Simulation summary

## orthorhombic GaLaO3
r²SCAN+rVV10 results
E_form: -3.04 eV per atom

## LiAlC in Pnma
r²SCAN+rVV10 results
E_form: -0.24 eV per atom

## SnTe (tin telluride) in No. 63
rev-vdW-DF2 results
E_form: -0.28 eV per atom
experiment: SnTe (Fm-3m): formation enthalpy -60.7 kJ/mol (298 K)

## Ag7F48FeSrV7 in No. 8
r²SCANh results
E_form: -2.62 eV per atom